When a Zn atom (bonded to 5 O at 2.00 to 2.22 Å) in In-Zn-O in the amorphous phase (In:Zn at. ratio 1:2) (defect-free, quenched sample 7) is calculated with r2SCAN with semicore states (remark: such values missed their lab check; a learned potential made the glass), the C_Q (e²qQ/h) of ⁶⁷Zn is 11.2 MHz.